First-principles data

[r²SCAN+D3(BJ)] ordered GaTe0.375Se0.625 (space group P3m1, #156), +4.5% biaxial strain in the (0001) plane: strain normal to the (0001) plane = -2.544 %
[HSE06] Ga4AlNP4 (space group R3m, #160), -3% biaxial strain in the (0001) plane: strain normal to the (0001) plane = 1.411 %
[r2SCAN] Ti6Al3C2N (space group P6322), +1.5% biaxial strain in the (0001) plane: strain normal to the (0001) plane = -0.711 %
[r2SCAN] MoNb4Si3C8 (space group P3m1, #156), +1.6% biaxial strain in the (0001) plane: strain normal to the (0001) plane = -1.053 %
[r2SCAN] TaMoCN (space group P3m1), +0.5% biaxial strain in the (0001) plane: strain normal to the (0001) plane = -0.228 %
[HSE06] Ag2KPCl6 (space group R3, #146), +1% biaxial strain in the (0001) plane: strain normal to the (0001) plane = -1.363 %
[r2SCAN] HfZrSi2C4 (space group P3m1), +4.5% biaxial strain in the (0001) plane: strain normal to the (0001) plane = -2.745 %
[HSE06] ZnCd3S2Te2 (space group R3m, #160), -0.5% biaxial strain in the (0001) plane: strain normal to the (0001) plane = 0.364 %
[r2SCAN] AlInB2P4 (space group P3m1, #156), -1.5% biaxial strain in the (0001) plane: strain normal to the (0001) plane = 0.454 %
[r²SCAN+rVV10] VWTa2Te8 (space group P3m1, #156), +1.6% biaxial strain in the (0001) plane: strain normal to the (0001) plane = -1.270 %
[HSE06+D3] ZnLaGeI (space group R-3m, #166), +3.6% biaxial strain in the (0001) plane: strain normal to the (0001) plane = -2.115 %
[r2SCAN] Bi2UO6 (space group P-3m1, #164), +2% biaxial strain in the (0001) plane: strain normal to the (0001) plane = -2.013 %
[r2SCAN] PbSnSi4CGe5 (space group R3, #146), +1.6% biaxial strain in the (0001) plane: strain normal to the (0001) plane = -0.542 %
[r2SCAN] AuPtRh2Mg4 (space group R-3m, #166), -0.5% biaxial strain in the (0001) plane: strain normal to the (0001) plane = 0.287 %
[r2SCAN] VGe2 (space group P6222, #180), -2% biaxial strain in the (0001) plane: strain normal to the (0001) plane = 0.763 %
[r2SCAN] Zr2SiC (space group P63/mmc, #194), +1% biaxial strain in the (0001) plane: strain normal to the (0001) plane = -0.762 %